Calculated properties

## reaction Ru(cymene)(tmm)* + O* → Ru(tmm)* + cyclo[C(CH(CH3)2)CH(O)CHC(CH3)CHCH]* on Ru(0001), cymene: p-cymene, tmm: trimethylenemethane
r²SCAN+rVV10//rev-vdW-DF2 results
remark: this method puts whole depositions too far uphill
reaction energy (each species adsorbed separately): -1.71 eV

## step CH3OH* + Br* → CH3O* + HBr* on Mo(110) with a preadsorbed Br coverage of 5.3 nm⁻², 1.12 nm² surface supercell
RPBE//rev-vdW-DF2 results
remark: not checked against measurements; the layer rearranges into a higher form than its reference, and a lower one may exist
reaction energy (each species adsorbed separately): 0.95 eV